DFT results

| Compound | Space group | Case | Functional | Remark | Result |
|---|---|---|---|---|---|
| bare amorphous InGaZnO4 | - | band of the Al-O stretch of O bonded to Al, Ga and Zn (mixed with the Ga-O stretch of O bonded to Al, Ga and Zn; skeletal bend at Zn bonded to five O; one mode per cell) at the reacting site before the step AlMe2* → AlMe* + Me* (earlier: AlMe3 monomer dissociates at its bond to Me), 1.2 nm² cell | DFT (PBEsol) | not checked against measurements; one small patch, and a learned potential made the glass | IR intensity per cell with the field normal to the surface 33 km/mol |
| InP | F-43m, #216 | periodically ordered alloy containing 1 Mn_In per 8 In lattice sites, neutral In7MnP8 cell of symmetry F-43m, in tension along [111], other stresses relaxed | r2SCAN meta-GGA | - | lateral strain ε_lat parallel to [1-10] at 1% axial extension -0.3 %; lateral strain ε_lat parallel to [1-10] at 2.5% axial extension -0.6 %; lateral strain ε_lat parallel to [1-10] at 5% axial extension -1.2 %; lateral strain ε_lat parallel to [1-10] at 7.5% axial extension -1.8 %; lateral strain ε_lat parallel to [1-10] at 10% axial extension -2.2 %; lateral strain ε_lat parallel to [1-10] at 12.5% axial extension -2.5 % |
| TaTiN2 | I4_1/amd, #141 | diffusion of the Be_N-V_N complex, an ordered alloy | RPBE on r2SCAN geometries | not checked against measurements; activation energies built on it missed their lab check | migration energy along [010] 2.32 eV; upper limit on the migration energy for diffusion in all three dimensions 2.83 eV; energy of the highest solute–vacancy exchange transition state above the lowest-energy solute–vacancy pair 1.94 eV |
| α-cristobalite SiO2(101) slab with single (Q3) silanols at a coverage of 4.9 nm⁻² | - | N atom (in C2CoNO3; bonded to O and Co) of the adsorbed product of the step Co(CO)3(NO) → Co(CO)2(NO)* + CO, coverage 0.61 per nm² | PBEsol ΔSCF on r2SCAN+rVV10 geometries | its lab check passed, but had no case like this; the product may have lower forms | BE(N 1s) relative to E_vac of the surface prior to adsorption (single-line experimental calibration) 407.22 eV |
| zinc and zirconium co-doped GaN, hexagonal BN-like polymorph with planarity enforced, 16.7% and 16.7% of cation sites respectively | - | clamped to the wurtzite phase's (0001) plane at +2% biaxial strain, one quasi-random Ga32Zn8Zr8N48 cell | r2SCAN+rVV10 | not checked against measurements | film energy relative to the wurtzite-type film 277.8 meV per formula unit |
| fluorinated wurtzite ZnO(10-10), with 11.9 F per nm² | - | ligand transfer F* + B(CH3)3 → CH3* + BF(CH3)2, which hands CH3 to a top Zn atom (originally bonded to 4 F and 1 O), 1.34 nm² cell | r2SCAN+rVV10 | this method missed its lab check on barriers; a more strongly bound state lies off this path; the surface is metastable, as it has a lower form | overall activation energy with desorption included, taken as the largest climb from any state to a later one 0.62 eV |
| V_O + Cl near the interface of a-HfO2 on a-SiO2 | - | 0.3 Å into the amorphous HfO2 from interface 1 | HSE06 hybrid DFT | one site in one model; this method missed its lab check | (+1/-1) charge transition level above the VBM of amorphous HfO2 3.87 eV |
| isolated Zr adatom at the A-type step (square microfacet) of Re(0001) | - | - | transition-state theory on r2SCAN+rVV10 | this method missed its lab check on barriers; only a scale, as the barrier is under 3 kT | edge-diffusion jump rate per path along the base of the step at 400 °C 1.9e+11 s⁻¹ |
| monoclinic HfO2(001) film with Ti3AlC(001) top and bottom electrodes | - | F on C's site (2.1 Å into the electrode from the electrode's outer plane; nearest its centre are F at 0.0 Å, Ti at 2.1 Å and Ti at 2.1 Å) in a stack | PBEsol on r2SCAN geometries | atoms' shifts narrowly missed their lab check; one small model of the interface; includes a wider rearrangement of the stack; the stack's own moments are left out | defect-induced initial-state Ti 2p binding-energy shift for one atom 2.1 Å from the defect center (3rd highest value among 3 site types at that distance) 0.08 eV; initial-state Ti 2p shift from the defect for the 2nd highest-valued of 3 atom sorts at 2.1 Å from the defect's centre, averaged over 2 atoms 0.16 eV; initial-state Ti 2p binding-energy shift caused by the defect (mean over 2 atoms 2.1 Å from the defect's centre, the highest in value of 3 sorts there) 0.23 eV; initial-state contribution to the defect-induced Ti 2p binding-energy shift of an atom 3.2 Å from the defect's center 0.41 eV; defect-induced initial-state Al 2p binding-energy shift for one atom 3.5 Å from the defect center (3rd highest value among 3 site types at that distance) -0.09 eV; initial-state Al 2p shift from the defect for the 2nd highest-valued of 3 atom sorts at 3.5 Å from the defect's centre, averaged over 4 atoms 0.04 eV |
| alpha-Al2O3 | - | Ni interstitial (Ni_i), charge +3, spin 1/2, about Ci symmetry, nucleus: Al with 6 O at 1.82 to 2.06 Å, 3.72 Å from the atom with the most spin, mean of 2 alike | DD-PBE0 on HSE06 geometries | - | ²⁷Al CQ 3.29 MHz; net spin within the atom's Voronoi cell 0.002 electrons |
| amorphous In-Zn oxide (In:Zn = 1:1) | - | Zn atom (with a share of the trapped electrons; neighbours O at 1.93, 2.04 and 2.14 Å; nearest metal In at 2.77 Å; 3.76 Å from the defect) at interstitial H (charge -1; as a hydroxyl; nearest metals Zn at 2.5 Å, Zn at 2.7 Å, In at 2.8 Å, In at 2.8 Å and In at 3.0 Å) | r2SCAN ΔSCF | not checked against measurements; a learned potential made the glass; it may ionize in a larger cell; metals trap two of the electrons, and in HSE06 such forms are almost never as stable as charge +1; without the cell's charged background, about 0.2 eV higher per unit of positive charge | Zn 2p binding energy relative to the average for zinc in the defect-free film 0.41 eV |
| GaP(110), otherwise clean | - | reaction H2(g) + CH3* → H* + CH4(g) (exchange with a surface group; the molecule's H atom bonds to the surface group's C atom, and the rest of the molecule stays on the surface) at a surface Ga atom, a neighbouring P bears H, 1.25 nm² cell | transition-state theory on r2SCAN+rVV10 | not checked against measurements | decadic logarithm of the rate of passage over the barrier (s⁻¹ per empty site) starting from gas at 1 Torr and 400 °C -5.9; decadic logarithm of the rate of passage over the barrier (s⁻¹ per empty site) starting from gas at 1 Torr and 550 °C -4.2; decadic logarithm of the rate of passage over the barrier (s⁻¹ per empty site) starting from gas at 1 Torr and 700 °C -3.1 |